First-principles data

crystal	system	theory	remark	result
amorphous ternary oxide containing indium and zinc in a mole ratio of 2 to 1	Zn atom (neighbours O at 1.88, 1.91, 2.03 and 2.17 Å; nearest metal In at 3.05 Å; 3.6 Å from the defect) at an O vacancy (charge +2; the missing O was bonded to 3 In; nearest metals In at 2.1 Å, In at 2.5 Å, In at 2.8 Å, Zn at 3.0 Å and Zn at 3.3 Å)	r²SCAN	such values missed their lab check; a learned potential made the glass; includes a lasting rearrangement of the glass; the sign means little, as η is near 1	⁶⁷Zn C_Q 27.0 MHz; electric-field-gradient (EFG) asymmetry η 0.91
amorphous ternary oxide containing gallium and zinc in a mole ratio of 1 to 5	Zn atom (bonded to 4 O; 4.00 Å from the defect) at an O vacancy holding two H (charge +2; as one H on metal and a hydroxyl; the missing O was bonded to 4 Zn; nearest metals Zn at 1.9 Å, Zn at 2.0 Å, Zn at 2.4 Å, Zn at 2.7 Å and Zn at 3.5 Å)	LAK on r2SCAN geometries	such values missed their lab check; a learned potential made the glass	⁶⁷Zn C_Q -21.4 MHz
amorphous In-Zn oxide (In:Zn = 1:3)	Zn atom (bonded to 4 O; to 5 O without the defect; 3.69 Å from the defect) at an O vacancy (charge 0; the missing O was bonded to 1 In and 3 Zn; nearest metals Zn at 1.5 Å, Zn at 1.5 Å, In at 2.1 Å, Zn at 2.5 Å and Zn at 3.0 Å)	r²SCAN	such values missed their lab check; a learned potential made the glass; it may ionize in a larger cell	⁶⁷Zn C_Q 28.0 MHz; electric-field-gradient (EFG) asymmetry η 0.69
amorphous indium gallium zinc oxide with an atomic ratio of In:Ga:Zn = 1:3:6	Zn atom (bonded to 4 O at 1.84 to 2.24 Å), quenched structure 8, no defects	r²SCAN	such values missed their lab check; a learned potential made the glass	⁶⁷Zn C_Q -37.2 MHz; electric-field-gradient (EFG) asymmetry η 0.78
amorphous indium gallium zinc oxide with an atomic ratio of In:Ga:Zn = 2:1:3	Zn atom (bonded to 4 O; 3.06 Å from the defect) at an O vacancy holding two H (charge 0; as two H on metals; the missing O was bonded to 1 Ga and 3 Zn; nearest metals Zn at 1.9 Å, Zn at 2.0 Å, Zn at 2.5 Å, Ga at 3.2 Å and Zn at 3.3 Å)	r²SCAN	such values missed their lab check; a learned potential made the glass; the sign means little, as η is near 1	⁶⁷Zn C_Q 11.7 MHz; electric-field-gradient (EFG) asymmetry η 0.97
amorphous ternary oxide containing gallium and zinc in a mole ratio of 1 to 2	Zn atom (neighbours O at 1.85, 1.90, 2.03 and 2.31 Å; nearest metal Zn at 2.82 Å; 2.3 Å from the defect) at an O vacancy (charge +2; the missing O was bonded to 1 Ga and 2 Zn; nearest metals Zn at 2.3 Å, Zn at 2.6 Å, Ga at 2.9 Å, Zn at 3.1 Å and Zn at 3.1 Å)	LAK on r2SCAN geometries	such values missed their lab check; a learned potential made the glass; the sign means little, as η is near 1	⁶⁷Zn C_Q 39.4 MHz; electric-field-gradient (EFG) asymmetry η 0.96
amorphous indium gallium zinc oxide with an atomic ratio of In:Ga:Zn = 5:1:6	Zn atom (bonded to 6 O at 2.01 to 2.44 Å), quenched structure 7, no defects	r²SCAN	such values missed their lab check; a learned potential made the glass	⁶⁷Zn C_Q -21.4 MHz; electric-field-gradient (EFG) asymmetry η 0.71
amorphous In-Ga-Zn oxide (In:Ga:Zn = 1:4:1)	Zn atom (bonded to 5 O; to 4 O without the defect; 3.37 Å from the defect) at an O vacancy (charge +2; the missing O was bonded to 1 In, 1 Ga and 1 Zn; nearest metals Ga at 2.0 Å, Zn at 2.3 Å, In at 2.8 Å, Ga at 3.1 Å and Zn at 3.1 Å)	r²SCAN	such values missed their lab check; a learned potential made the glass; includes a lasting rearrangement of the glass	⁶⁷Zn C_Q -12.7 MHz; electric-field-gradient (EFG) asymmetry η 0.20